When Fe4NiZnO8 (F-43m) is calculated with derived from displacements and Berry phases for the dielectric response (r2SCAN+U), the average frequency ω_avg of the polar lattice vibrations is 325 cm⁻¹.

We ran derived from displacements and Berry phases for the dielectric response (r2SCAN) on Ni3Mo2O11Te (C2/m) and found that its average frequency ω_avg of the polar lattice vibrations is 253 cm⁻¹.